Simulation summary

CaTi₂WO₈ (C2/m) by DFT (r2SCAN) => volume per atom 12.0 A^3/atom
ordered Al₀.₅In₀.₅VO₄ (C2/m) by PBEsol+DMFT => largest long-lived d-shell local moment in the paramagnetic state 0.057 μ_B, largest equal-time local magnetic moment of any d shell 1.474 μ_B
potassium niobate (P4mm), point defect Cr(Nb), doped with 25% chromium by LDA+U => net magnetic moment of the simulation cell (spin only) 1 μ_B, highest spin magnetic moment among all atomic sites 1.224 μ_B
Pb₂CdSnS₄ (Pmm2), neutral point defect Sn(Cd), periodic cell with 32 atoms by HISS+SOC => computed HOMO-LUMO gap 0.198 eV
HfSeTe (Cm) by rVV10 => volume per atom 28.9 A^3/atom
Ag2Ga2SSe3 (C2) by DFT (PBEsol) => strong-absorption onset (α = 10 μm⁻¹) 1.978 eV, power reflection coefficient at 589 nm 33.27 %, 589 nm refractive index 3.597, imaginary refractive index (589 nm) 0.656, 193 nm refractive index 1.949, imaginary refractive index (193 nm) 2.129
Ti₃Co₅Al₂ (110) (P4/mmm), film thickness 8.2 Å by DFT (PBEsol) => D(E) averaged from about 0.2 eV below to about 0.2 eV above EF 0.600 states/eV per atom, spin polarization P close to the Fermi level 5.79 %, highest spin magnetic moment among all atomic sites 0.204 μ_B
Y2ScAlO6 (R-3) by DFT (PBEsol) => computed energy band gap 4.37 eV
Pt2Pd8Bi (P-1), neutral Pd vacancy (site 3 of 4), 33-atom cell by DFT (r2SCAN) => D(E) averaged from about 0.4 eV below to about 0.4 eV above EF 1.136 states/eV per atom
Sr₂AgZn₄Ga₃ (C222), point defect Hg(Ga) (5-fold site), site fraction 1/9 by DFT (PBEsol) => a 6.234 angstrom, b lattice parameter 6.215 angstrom, c 10.46 angstrom, average of the 5 shortest interatomic distances from the doping site 2.703 angstrom, change in cell volume per atom 1.309 %
CBiO3 (R-3m) by HSE06+D3 => volume per atom 13.8 A^3/atom
tetragonal Sr₂CoMoO₆, point defect La(Sr), site fraction 1/6 by DFT (r2SCAN) (remark: not the ground state) => a 5.547 angstrom, c 7.965 angstrom, average of the 12 shortest interatomic distances from the doping site 2.763 angstrom, change in cell volume per atom 0.269 %
ordered Cd₀.₂₅Zn₀.₆₂₅Hg₀.₁₂₅S₀.₂₅Te₀.₇₅ (Amm2) by DFT (r2SCAN) => average nearest-neighbor distance around Zn (CN = 4) 2.599 angstrom
Sr2ZnPAs (Cmc21), (110) surface, 12.2 Å film by hybrid DFT (HSE06) => computed direct band gap 1.251 eV
Ta6WMo5 (Immm) by hybrid DFT (HSE06) => computed energy band gap 0.00 eV
AmOCl (P4/nmm), (101) surface, 10.2 Å film by DFT (PBEsol) => highest spin magnetic moment among all atomic sites 5.323 μ_B